Computed values

With r²SCAN+rVV10, we obtain for polar orthorhombic (Pca21) Hf0.5Zr0.5O2 with Mg on 3.12% of the cation sites and compensating vacancies on 1.56% of the O sites ((001) film at -3% biaxial strain, one quasi-random Zr16Hf15MgO63 cell, lowest unconstrained path found for polarization reversal in 32 formula units) (remark: not checked against measurements; the path passes a structure below both polar states) a switching barrier of 26.0 meV per formula unit.